{"compound": "monoclinic HfO2", "space_group": "P21/c", "system": "P on O's site, on the O site with 3 Hf neighbours at a mean 2.08 Å, net spin 0 μB at charge +3 and 1 μB at charge +2, in a metastable form at charge +3", "method": "HSE06 + one-dimensional multiphonon theory", "remark": "it has rearranged away from the named sites; one charge is never the lowest (negative U); one vibration describes it poorly; other routes probably dominate; depends on where the coupling is taken; such values missed their lab check badly, and real capture can be far faster", "σn (direct multiphonon, 300 K, q = +3) [cm²]": 1.1e-17, "σn (direct multiphonon, 150 K, q = +3) [cm²]": 1.2e-17, "σn (direct multiphonon, 450 K, q = +3) [cm²]": 1.9e-17, "electron capture coefficient Cn at 300 K by direct multiphonon capture, initial charge state +3 [cm³/s]": 9.9e-11, "thermal activation energy of σn near 300 K, electron capture at q = +3 [eV]": 0.02}
{"compound": "V_O–S complex near the a-SiO2/a-InGaZnO4 interface", "system": "0.8 Å into the a-InGaZnO4 from interface 1", "method": "HSE06 hybrid DFT", "remark": "one site in one model; this method missed its lab check", "isotropic 33S hyperfine parameter at the most spin-polarized atom in charge state +3 [MHz]": 15.5}
{"compound": "extra Ru atom in borophosphosilicate glass with 3 B and 2 P per 14 Si", "system": "charge state q = 0, lowest-energy site per supercell, averaged over supercells", "method": "r2SCAN meta-GGA", "remark": "the glass is a bond-switching model", "electrons lost by Ru according to Bader charge analysis [e]": 0.52, "total magnetic moment [Bohr magnetons]": 2}
{"compound": "a-SiO2, surface OH number density = 4.1 per nm²", "system": "etch step (*O)SiF3 + CF2(g) → SiF3-CF2-*O (CF2 inserting into the Si-O back bond; once the site has reacted with 2 HF), reactant-state bonds at one Si centre: r(Si–F) = 1.56/1.57/1.57 Å, r(Si–O) = 1.60 Å, cell area = 1.45 nm²", "method": "RPBE//r2SCAN+rVV10", "remark": "not checked against measurements; one patch of a glass that a learned potential made; one site of one small amorphous model; the surface is metastable, as it has a lower form", "adsorption energy of the unreacted molecule (negative = exothermic) [eV]": -0.05, "reaction energy relative to the separated reactants [eV]": -0.50, "ΔE (separated reactants → product, best site) [eV]": -0.48}
{"compound": "the Cu adatom on Al-terminated D513 Cu2Al3(0001)", "system": "top atoms shifted to the lowest form found in the cut's own cell", "method": "DFT (PBEsol)", "remark": "the same calculation in r2SCAN missed its lab check on pure metals' adatoms; this form of the face wouldn't be stable in equilibrium", "diffusion barrier Em [eV]": 1.22}
{"compound": "iPrOH adsorbed on Si(100)-(2×1), with one H on each dimer atom", "system": "coverage 0.85 per nm², intact", "method": "r2SCAN+rVV10", "smallest interatomic distance between non-bonded adsorbate O and surface Si atoms [angstrom]": 3.32}
{"compound": "near-interface oxygen vacancy in a-HfO2/a-InGa3Zn2O8", "system": "distance to interface 1 = 0.2 Å, in a-HfO2, neighbors 2 × Hf, 1 × In, EF − E_VBM(a-InGa3Zn2O8) = 0, μ from the O2 molecule", "method": "r2SCAN meta-GGA", "remark": "one site in one model; not checked against measurements", "defect formation energy in charge state 0 [eV]": 4.35}
{"compound": "Si dangling bond (backed by three Si) with added OH near the interface of Al2O3 on Si(001)", "system": "interface 1 (Al2O3 on the upper Si(001) face), 0.9 Å into the Si", "method": "HSE06 hybrid DFT", "remark": "one site in one model; the site was built around H, so may be tight; a lower structure may be missing; the passivant also bonds to other atoms; not checked against measurements", "passivation reaction energy (negative if exothermic) exchanging atoms with O2 molecules and H2 molecules (Fermi level at mid-gap of Si) [eV]": -4.13, "ΔE_pass (from H2O, 1/2 H2 released, EF at Si midgap, negative if exothermic) [eV]": -1.51}
{"compound": "the gas-phase dissociative electron attachment e⁻ + MoCpH(CO)2 → MoH(CO)2⁻ + Cp", "method": "r2SCAN-D4//ωB97X-D3(BJ)", "remark": "not checked against measurements; a ground state's spin is unsure", "minimum energy thermochemically required for the reaction at 0 K [eV]": 2.47}
{"compound": "two-atom system of uncharged H and Br in free space", "system": "spin-polarized (unrestricted), lowest state found", "method": "scalar-relativistic r2SCAN", "number of spin-up minus spin-down electrons with the atoms 0.6 Å apart": 0.00, "number of spin-up minus spin-down electrons with the atoms 0.7 Å apart": 0.00, "number of spin-up minus spin-down electrons with the atoms 0.8 Å apart": 0.00, "number of spin-up minus spin-down electrons with the atoms 0.9 Å apart": 0.00, "number of spin-up minus spin-down electrons with the atoms 1 Å apart": 0.00, "number of spin-up minus spin-down electrons with the atoms 1.1 Å apart": 0.00}
{"compound": "Ga dangling bond with two As and one O back-bond near the Al2O3/Ga-terminated GaAs(001) interface", "system": "0.8 Å into the GaAs from interface 1, the upper cation-terminated (001) face of GaAs against Al2O3, total charge 0, reaction: Ga• + H2 → Ga-H + H", "method": "r2SCAN+rVV10", "remark": "one path at one site in one model; the released atom ends up bonded, not free; the H2 is bound to the site; not checked against measurements", "activation barrier in the forward direction [eV]": 0.67, "reverse reaction barrier [eV]": 0.78, "ΔE = E_final − E_initial [eV]": -0.12}
{"compound": "gaseous SiF(OH)", "system": "name: fluoro(hydroxo)silicon", "method": "ωB97M-V//ωB97X-D3(BJ)", "remark": "not checked against measurements; more diffuse functions might bind the anion more; the ion is at best metastable", "adiabatic electron affinity Eea [eV]": -0.15, "first VDE of the corresponding monoanion [eV]": 0.06}
{"compound": "clean Mo(110)", "system": "surface Mo atom (bonded to 10 Mo, and to Mo and Cl of the adsorbate; 0.1 Å above the adsorbate-free surface's top heavy atom; one of 2 alike) beside reacted MoOCl4 (split into ClMoO (on Mo) and 3 × Cl (on Mo)), adsorbate coverage of 0.89 per nm²", "method": "r2SCAN ΔSCF on r2SCAN+rVV10 geometries", "remark": "its lab check passed, but had no case like this; other products may be lower", "Fermi-referenced Mo 3d5/2 XPS binding energy calibrated to a single measured peak [eV]": 227.85, "Mo 3d5/2 relative binding energy (substrate line set to zero) [eV]": -0.05, "initial-state component of the Mo 3d5/2 binding energy shift with respect to the substrate line [eV]": 0.02, "final-state term of ΔEB(Mo 3d5/2) relative to the substrate peak [eV]": -0.07}
{"compound": "Nb2O5 with an amorphous structure", "system": "one H2 molecule, most favorable site in one cell, center to nearest glass atom 2.79 Å before insertion, shortest contact after insertion 2.54 Å for H–O", "method": "r2SCAN on r2SCAN+rVV10 geometries", "remark": "not checked against measurements; a learned potential made the glass", "energy of solution from the gas phase (negative if energetically favourable) [eV]": -0.02}
{"compound": "1.5 HCl/nm² adsorbed on hydroxylated monoclinic ZrO2(-111) with an initial bridging-OH coverage of 4.5 nm⁻²", "system": "1.33 nm² slab cell", "method": "HSE06//r2SCAN+rVV10", "remark": "a rebuilt layer, which a real surface needn't reach", "VBM position of the slab on the absolute vacuum scale [eV]": -7.50, "E_CBM − E_vac of the slab [eV]": -2.23}
{"compound": "[Sr(H2O)9]²⁺(aq)", "system": "tricapped trigonal prismatic, singlet", "method": "B3LYP-D4/C-PCM with 12 explicit outer waters", "mean Sr–O(aqua) distance [angstrom]": 2.718, "mean number of H-bonds donated by the solute to the outer waters": 15.5, "mean count of accepted hydrogen bonds from outer-sphere water": 7}
{"compound": "antipolar orthorhombic (Pbca) Hf0.5Zr0.5O2 doped with 6.25 cat.% Y, charge-compensated by oxygen vacancies on 1.56% of the O sites", "system": "lattice-matched to the polar phase's (111) plane under 0% biaxial strain, own minimum-energy orientation, cation disorder from a single Hf15Zr15Y2O63 SQS", "method": "r2SCAN meta-GGA", "remark": "not checked against measurements", "film energy relative to the polar orthorhombic phase (Pca2_1) film [meV per formula unit]": -9.2}
{"compound": "MeOH adsorbed on Co(0001), with a full layer of H in fcc hollows", "system": "molecularly adsorbed at 1.19 per nm²", "method": "r2SCAN+rVV10", "remark": "not checked against measurements", "E_ads (negative for stable adsorption) [eV]": -0.27}
{"compound": "gaseous IrOF2", "system": "name: difluorooxoiridium", "method": "r2SCAN-D4//ωB97X-D3(BJ)", "remark": "not checked against measurements; an electronic state is unsure", "first VDE of the corresponding monoanion [eV]": 3.24}
{"compound": "pristine α-Al2O3(0001)", "system": "surface Al atom (bonded to 3 O, and to F of the adsorbate; 0.2 Å above the adsorbate-free surface's top heavy atom) beside reacted SiMe3F (split into C2H6FSi (on Al and O) and CH3 (on Al)), adsorbate coverage of 0.73 per nm²", "method": "r2SCAN on r2SCAN+rVV10 geometries", "remark": "other products may be lower", "ground-state QTAIM charge of Al [e]": 2.48, "Bader charge on core-ionised Al, counting the hole's positive charge [e]": 2.98}
{"compound": "4H-SiC", "space_group": "P63mc", "system": "vacancy of Si next to interstitial O, 4H polytype, charge -1, spin 1/2, on the hexagonal site of Si, about Cs symmetry, nucleus: C with 4 Si at 1.87 to 1.89 Å, 2.87 Å from the atom with the most spin, mean of 2 alike", "method": "r2SCAN on HSE06 geometries", "remark": "in a test radical the isotropic part was over 25% off the all-electron value", "isotropic ¹³C hyperfine coupling constant [MHz]": 21.5, "¹³C anisotropic hyperfine parameter b (A∥ = a + 2b) [MHz]": 3.40}
{"compound": "perovskite modification of BaTiO3", "system": "film orientation: (111), biaxial strain: 0%, SG: R3m", "method": "DFT-LDA", "remark": "not checked against measurements; functionals give different space groups", "E(strained) − E(stress-free) [meV per formula unit]": 0.0, "avg. in-plane stress (tensile +, compressive −) [GPa]": 0.0}
{"compound": "[VO2(C2H4O2)(H2O)3]+ in water", "system": "distorted octahedral, singlet, ligand bound by 1 carboxyl O, protonated at carboxyl O; ligand, in any protonation state: acetate", "method": "ωB97M-V/SMD//B3LYP-D4 with no outer waters", "E_HOMO [eV]": -10.863, "orbital energy of the possibly diffuse LUMO [eV]": -0.589, "continuum solvation free energy ΔG_solv [kJ/mol]": -347.7, "dipole moment relative to the centre of mass [D]": 11.77}
{"compound": "clean (001) surface of silicon with 2×1 periodicity", "system": "reaction Ge (second layer) + Si (top layer) → Ge (top layer) + Si (second layer) (direct exchange between the top two layers; the two bonded atoms swap places directly, with no adatom or vacancy to help), in-plane supercell area 2.36 nm²", "method": "RPBE//r2SCAN+rVV10", "remark": "not checked against measurements; a bare dimer is flat rather than buckled in some state", "ΔE_rxn [eV]": -0.19, "reaction energy for forming the product at the most favourable site found [eV]": -0.41}
{"compound": "aqueous cleavage of the Si-O bond of Si(OH)2-O in the ring Si(OH)2O(Si(OH)2O) (a cluster model of strained SiO2) by F⁻", "system": "extra explicit waters: 3, etchant: 1 M, mechanism: associative", "method": "ωB97M-V/SMD//B3LYP-D4", "remark": "this method missed its lab check; the change with temperature is unreliable", "largest free energy barrier at 80 °C measured from the reactants or any preceding minimum [kJ/mol]": 32.6, "log10 of the per-bond transition state theory rate in s⁻¹ at 80 °C in 1 M etchant": 8.1}
{"compound": "gas-phase dissociative ionization e⁻ + Al(CH2tBu)Cl2 → Al(CH2tBu)Cl + Cl⁺ + 2 e⁻", "method": "r2SCAN-D4//ωB97X-D3(BJ)", "remark": "not checked against measurements", "minimum energy thermochemically required for the reaction at 0 K [eV]": 18.03}
{"compound": "two-atom system of uncharged Mg and Zr in free space", "system": "lowest-energy electronic solution found, vs. two non-interacting atoms", "method": "scalar-relativistic r2SCAN", "remark": "not checked against measurements; r2SCAN's free Zr atom has a configuration that isn't the lowest in CCSD(T)", "interaction energy ΔE_int at 2.6 Å [eV]": -0.382}
{"compound": "first transition state in the aqueous oxidation of the Si-Si bond of Si(SiH3)2F-SiH3 (a cluster model of silicon) by H2O2", "system": "3 further explicit waters, etchant at 1 mol/L, multistep oxidation; at this point: Si-O forms and H transfer", "method": "B3LYP-D4/C-PCM", "r(Si–Si_leaving) [angstrom]": 2.358, "magnitude of the imaginary wavenumber [cm^-1]": 378, "silicon–oxygen separation along the forming bond [angstrom]": 2.018, "angle between the forming bond and the leaving-group bond [deg]": 85}
{"compound": "organosilicate glass (SiCOH) with two methyl groups to three Si (modelled as Si27C18O45H54)", "system": "reaction Si-CH3 + HBr → Si-Br + CH4 of one molecule with one Si-CH3 bond, at one 1.85 Å bond picked as typical, with the attacked Si bonded to 3 O and 1 C, and the leaving C to 3 H and 1 Si at angles of 108°, 112° and 113° to the bond", "method": "rev-vdW-DF2 on r2SCAN+rVV10 geometries", "remark": "not checked against measurements; the glass is a bond-switching model", "reactant complex energy with respect to the isolated molecule and the empty glass [eV]": -0.30}
{"compound": "gas-phase dissociative electron attachment e⁻ + Rh(acac)(chd) → Rh(acac)⁻ + chd", "system": "acac: acetylacetonato, chd: 1,3-cyclohexadiene", "method": "PBE0-D3(BJ)//ωB97X-D3(BJ)", "remark": "not checked against measurements; a ground state's spin is unsure", "minimum energy thermochemically required for the reaction at 0 K [eV]": 2.56}
{"compound": "clean Cu(111)", "system": "reaction MoF6 → MoF5* + F*, in-plane cell area 0.88 nm²", "method": "rev-vdW-DF2//r2SCAN+rVV10", "remark": "not checked against measurements", "reaction energy with the products still adsorbed, referenced to the separated reactants [eV]": 0.27}
{"compound": "polar orthorhombic (Pca21) HfO2 with Ca on 3.12% of the cation sites and compensating vacancies on 1.56% of the O sites", "system": "clamped to the polar phase's (111) plane at +2% biaxial strain, in its own lowest orientation, one quasi-random Hf31CaO63 cell", "method": "DFT-LDA", "remark": "not checked against measurements", "film energy relative to the polar orthorhombic phase (Pca2_1) film [meV per formula unit]": 0.0}